Simulation summary

## the reaction NH2* → NH* + H* on Al-terminated D023-ZrAl3(110)
rev-vdW-DF2 results
breaking N-H bond distance at the TS: 1.45 Å
transition-state imaginary-mode wavenumber with immobile slab atoms, sign dropped: 1276 1/cm
Q_ads^TS (Bader, net): -1.44 e
ZPE correction to Ea,fwd: -0.20 eV

## α-quartz SiO2 (P3221), Al on Si's site next to Sn on Si's site, charge +1, spin 1, about C1 symmetry, nucleus: O with 1 Si at 1.61 Å and 1 Al at 1.67 Å, 2.83 Å from the atom with the most spin
PBEsol on HSE06 geometries results
remark: HSE06, which gave the structure, may spread the hole too far
Fermi contact hyperfine coupling a_iso of ¹⁷O: -3.39 MHz
uniaxial hyperfine constant b of the oxygen-17 nucleus (A∥ = a + 2b): -7.18 MHz
¹⁷O CQ: -2.40 MHz
Voronoi atomic spin population ρ: 0.162 electrons

## Sc(MeCp)3 adsorbed on Sc/Si-terminated ScSi(010) (axes c < a < b)
rev-vdW-DF2 results
remark: this method missed its lab check; an adsorbed state has a lower form, perhaps behind a barrier
ΔE_ads (negative for stable adsorption): -1.93 eV
formation energy with Sc(s), CH4(g) and H2(g) as reference states: 14.27 eV

## bare NiSi(010), in the setting Pnma, whose b is the shortest axis, F atom (bonded to C; one of 6 alike) of intact adsorbed hexafluoroacetylacetone (enol), coverage 0.89 per nm²
RPBE ΔSCF on r2SCAN+rVV10 geometries results
remark: not checked against measurements; the thin slab distorts; the surface is metastable, as it has a lower form
core-level F 1s binding-energy shift (relative to F bonded to C in gaseous Hhfac, a mean over 6 such atoms, after adding the adsorbate-free surface's work function): -2.00 eV

## cyclo[CH2CH2CH2CH2CH] adsorbed on Al/Cu-terminated θ-CuAl2(101)
r2SCAN+rVV10//rev-vdW-DF2 results
remark: the same calculation in rev-vdW-DF2 missed its lab check
formation energy with CH4(g) and H2(g) as reference states: 3.91 eV

## amorphous In-Zn mixed oxide with a molar In-to-Zn ratio of 1:1, O atom (bonded to 2 In and 2 Zn at 1.92 to 2.17 Å), undefected host, quenched structure no. 6
r2SCAN with semicore states results
remark: such values missed their lab check; a learned potential made the glass
¹⁷O quadrupole coupling C_Q (eQV_zz/h): 2.04 MHz

## Co interstitial defect in hydrogenated amorphous silicon nitride with excess Si (SiN:H, 13 at.% H), average of the lowest-energy sites of the cells
PBEsol on r2SCAN geometries results
remark: not checked against measurements; the glass is a bond-switching model; charge or spin leaves the guest in some cells; this method may prefer other sites; an electronic state is unsure; inside a band
trap level Et − Ev (3+/2+): -0.64 eV

## baddeleyite-type HfO2, hydrogen–titanium complex (H_i–Ti_Hf), overall spin moment 0 μB when the defect charge is +1, 1 μB when it is 0, metastable arrangement when it is +1
HSE06 hybrid DFT results
remark: the host also self-traps holes; such values missed their lab check
photoluminescence linewidth at 0 K for recombination of a valence-band hole with the defect in charge state 0: 0.55 eV